DFT results

formula  space group  case  method  result  measured
Ca2YMoO6  C2/m  -  r2SCAN+U  bulk over shear modulus 2.21; longitudinal sound speed 7.27 km/s; transverse sound speed 3.86 km/s; mean sound speed 4.32 km/s; Debye temperature 544 K; minimum lattice thermal conductivity 1.5 W/(m K)  -
ScPtGe  P-62m  -  r2SCAN meta-GGA  quadrupole coupling size (Ge) 20.7 MHz; highest NQR line (Ge) 3.26 MHz  -
Sn₃Sb₈  R3̄m, rhombohedral  119Sn Mössbauer parameters  r2SCAN+rVV10  mean isomer shift against CaSnO3 or SnO2 2.82 mm/s  -
CuPt-ordered In₀.₅Ga₀.₅As  R3m, rhombohedral  -  r2SCAN+rVV10  gap slope with pressure 69.4 meV/GPa; theoretical gap slope with log volume -4.53 eV; theoretical least direct gap slope with log volume -4.53 eV; hydrostatic bulk modulus 65.2 GPa  In0.5Ga0.5As (alloy, F-43m): pressure slope of the gap 109.5 meV/GPa
HfTaTc₂  Fm3̄m, cubic  -  r2SCAN meta-GGA  nearest neighbours (Hf–Tc) 2.78 Å; nearest neighbours (Ta–Tc) 2.78 Å  -
Zr₅S₈  C2/m, monoclinic  -  r2SCAN meta-GGA  permittivity at 633 nm (ε1) 2.5; permittivity at 633 nm (ε2) 3.5  -
Hf2ZrNi2Pd2As4  Pm  -  r2SCAN meta-GGA  resistivity times mean free path along worst axis 259 ×10⁻¹⁶ Ω m²  -
Pd₂Ag₆Au₃  P1̄, triclinic  -  r2SCAN meta-GGA  volume 16.8 Å³ per atom  -
TbNi₄Au  F4̄3m, cubic  -  r2SCAN meta-GGA  absorption of a small sphere in water (400 to 700 nm) 19 μm²/μm³; absorption of a small sphere in water (700 to 1350 nm) 3.6 μm²/μm³  -
KMnBr₅  P1̄, triclinic  -  r2SCAN+U+rVV10  mean electron mass 2.00 electron masses  -
RhGa₃  P4₂/mnm, tetragonal  -  r2SCAN meta-GGA  unscreened plasma energy of free electrons 1.86 eV; least unscreened plasma energy over polarisations 1.58 eV; lowest plasmon 14.11 eV; sunlight absorbed by an opaque piece 49 %; daylight through a 10 nm film 17 %; width of hyperbolic range 0.00 eV  -
RbTlAg₂Cl₆  R3, rhombohedral  -  r2SCAN+rVV10  mean Bader basin volume (Rb) 27.7 Å³; mean Bader basin volume (Tl) 18.4 Å³; mean Bader basin volume (Ag) 19.8 Å³; mean Bader basin volume (Cl) 29.7 Å³  -